DFT results

Crystal	Symmetry	Case	Method	Remark	Calculated VBM–CBM gap [eV]	expt.
Sc2SnN3	P-3m1	-	HSE06	-	0.0	-
MnNi4Au	P-1	-	HSE06	not the ground state	0.0	-
Cs3H2F	P-3m1	-	HSE06	-	3.8	-
ZrGeO4	R-3m	-	PBEsol	-	1.7	-
kesterite Cu2ZnSnSe4	I-4	+0.75% biaxial strain in the (110) plane	SG4	-	0.0	unstrained Cu2ZnSnSe4 (tetragonal, I-4): band gap = 1.0 eV
C5H11NO5	Cc	at p = 4 GPa	optB88-vdW	-	4.9	-
CaPdGe	P21/c	on the lattice of CaPdSi	HSE12s	-	0.0	-
C12Cl8AuN5O3	C2	-	HSE06+D3(BJ)	-	2.3	-
I2Br	C2	under uniaxial strain of +1% in the [100] direction, other dimensions fixed	GW (G0W0 from HSE06)	doubtful: the step to a band edge, which was taken from another method's bands, may not hold here	2.9	-
HfV2WO10	P4	at p = 10 GPa	AM05	-	0.9	-
Tl2CdPbS4	P4/nbm	-	revPBE0	-	1.4	-
Pt2Ge2TeSe	P21	+1% uniaxial strain along [010]	HSE06	-	0.5	-
Y3Tl	Pm-3m	biaxially strained by +1.5% in the (111) plane	HSE06	-	0.0	-
TiSn2NbSe8	P3m1	biaxially strained by -3% in the (0001) plane	optB88-vdW	-	0.0	-
C12H12N2Te2	P-1	-	HSE06+D3	-	2.3	-
CaLaPd2As2	P-3m1	keeping the BaLaPd2As2 lattice	PBEsol+SOC	-	0.0	-
K3WO4F	P-43m	-	HSE06	-	6.3	-
BeZnSiGeAs4	P1	-	evGW0@r2SCAN	-	1.4	-
W2Ru5Ni	Amm2	biaxially strained by +2% in the (001) plane	r²SCAN	-	0.0	-
ordered Ta0.1Nb0.9	P4/mmm	biaxially strained by -1% in the (001) plane	rMS-RPBEl	-	0.0	-
AlAsSiS	P3m1	-	LDA	-	1.2	-
NiCl3	R-3c	-	vdW-DF2	-	0.0	-
CAl4Cl6O	R3m	-	HSE06+D3(BJ)	-	3.3	-
Sn4GeS4Se6	P3m1	+1.2% uniaxial strain along [0001]	HSE06+D3	-	0.6	-
Sc2C	P-3m1	at p = 8 GPa	HSE06	-	0.0	-
Ti3S5Te	P31m	on the lattice of Hf3S5Te	SG4	-	0.3	-
FeCo3Ni	Pmm2	keeping the IrCo3Ni lattice	HSE06	-	0.0	-
C23H11F5O2S2	P-1	-	sX-LDA	-	1.8	-
Be2Zn5S7	R3m	+2% biaxial strain in the (0001) plane	HSE06	-	3.7	-
In3TiSn2O6	C2/c	-	vdW-DF2	-	0.0	-
Hf2TiSiC4	P3m1	P3m1 chemical order, 40% hetero-pairs	HSE06	-	1.7	-
Sc2TaC2	C2/c	biaxially strained by -3% in the (001) plane	HSE06	-	0.0	-